rev-vdW-DF2//r2SCAN+rVV10 predicts that an inhibitor layer of dichlorodimethylsilane (bound by SiMe2Cl2 → SiC2H6Cl* + Cl*) on clean TiN(100) (1.78 nm² periodic slab model) (remark: r2SCAN+rVV10 missed its lab check on layers' densities and losses; its electronic state is in doubt) has a reaction energy per added molecule (from 0 to 0.6 per nm²) of -1.39 eV, a reaction energy per added molecule (from 0.6 to 1.1 per nm²) of -1.46 eV, a reaction energy per added molecule (from 1.1 to 1.7 per nm²) of -1.39 eV and a reaction energy per added molecule (from 1.7 to 2.2 per nm²) of -0.41 eV. ωB97M-V//r2SCAN+rVV10 predicts that an inhibitor layer of butyl(dimethylamino)dimethylsilane (bound by SiMe2(nBu)(NMe2) + H* → SiC6H15* + C2H7N) on amorphous HfO₂ with 6.7×10¹⁴ OH/cm² (1.19 nm² periodic slab model) (remark: r2SCAN+rVV10 missed its lab check on layers' densities and losses; one patch of a glass that a learned potential made) has a reaction energy per added molecule (from 0 to 0.8 per nm²) of -1.49 eV, a reaction energy per added molecule (from 0.8 to 1.7 per nm²) of -1.28 eV, a reaction energy per added molecule (from 1.7 to 2.5 per nm²) of -1.05 eV and a reaction energy per added molecule (from 2.5 to 3.3 per nm²) of -0.43 eV. optB88-vdW on rev-vdW-DF2 geometries gives an ordered monolayer of the phosphonic acid C12H27O3P (R-PO(OH)2 → RPO3H* + H*, R = dodecyl, H* on a surface anion) on bare wurtzite ZnO(10-10) (remark: not checked against measurements; a small difference, which magnifies errors; at one density or more, a proton has passed between the heads, so the equation gives their average form; at one density or more, protons moved, so the layer isn't quite the equation's product) a reaction energy per added molecule (on going from 2.98 to 3.98 per nm², negative if favourable) of -4.0 eV. rev-vdW-DF2//r2SCAN+rVV10 predicts that an inhibitor layer of hexanethiol (bound by HexSH + OH* → C6H13S* + H2O) on amorphous SiO₂ with 4.1×10¹⁴ OH/cm² (1.45 nm² periodic slab model) (remark: r2SCAN+rVV10 missed its lab check on layers' densities and losses; one patch of a glass that a learned potential made; the slab has a lower form; this layer may not form) has a reaction energy per added molecule (from 0 to 0.7 per nm²) of -0.03 eV, a reaction energy per added molecule (from 0.7 to 1.4 per nm²) of 0.23 eV, a reaction energy per added molecule (from 1.4 to 2.1 per nm²) of 0.14 eV and a reaction energy per added molecule (from 2.1 to 2.8 per nm²) of 0.29 eV.